DFT results

| Crystal | Case | Functional | Y-O bond distance (bond to the leaving group) [Å] | Length of the new Y-F bond [Å] | Angle subtended at the central atom by the added group and the leaving group [°] |
|---|---|---|---|---|---|
| the intermediate in the aqueous cleavage of the Y-O bond of YCl2(H2O)-OY(OH)2(H2O) (a cluster model of Y2O3) by HF with H3O⁺ | 3 further explicit waters, etchant at 1 mol/L, its parts already together, a path on which the metal first binds the new group; at this point: with the bond whole and a new group other than water on the metal | B3LYP-D4/C-PCM | 2.254 | 2.139 | 100 |